Formula & Symmetry & Method & Formation energy [eV/atom] & measured \\
\hline
MgRh2P2 & P3221 & r2SCAN meta-GGA & -0.67 & - \\
PbSb2O6 & P-31m & r2SCANh & -1.54 & - \\
MgPb & #187 & r2SCAN meta-GGA & -0.03 & - \\
Cs2BaSnTe4 & #121 & r2SCAN meta-GGA & -1.16 & - \\
SbF3 & R-3 & r2SCAN+D4 & -2.46 & SbF3 (Ama2): formation enthalpy = -916 kJ/mol (298 K) \\
NaLiAuBi & #59 & r2SCAN+rVV10 & -0.41 & - \\
Cs2AuInBr6 & #225 & r2SCAN+rVV10 & -1.25 & - \\
NaCaCrH6 & #216 & r2SCAN meta-GGA & -0.36 & - \\